DFT results

Compound	Case	Theory	Remark	Binding energy (positive if bound) relative to a free F atom (charge +1 before and after) [eV]	Binding energy (positive if bound) relative to a free F atom (charge 0 before and after) [eV]	Binding energy (positive if bound) relative to a free F atom (charge -1 before and after) [eV]	Binding energy (positive if bound) relative to a free F atom (Fermi level at the VBM of In0.5Ga0.5As) [eV]	Binding energy (positive if bound) relative to a free F atom (Fermi level at mid-gap of In0.5Ga0.5As) [eV]	Binding energy (positive if bound) relative to a free F atom (Fermi level at the CBM of In0.5Ga0.5As) [eV]
V_O–F complex near the Al₂O₃/cation-terminated In₀.₅Ga₀.₅As(001) interface	0.1 Å from interface 1 into the In₀.₅Ga₀.₅As, whose upper (001) face is cation-terminated and abuts Al₂O₃	HISS	one site in one model; includes a wider rearrangement of the stack; not checked against measurements	5.48	3.78	5.94	5.21	4.79	4.37